| crystal | space group | method | formation energy from the elements [eV per atom] |
|---|---|---|---|
| Ca2As | I4/mmm | r²SCAN+rVV10 | -1.13 |
| LuCoIn5 | P4/mmm | r²SCAN | -0.24 |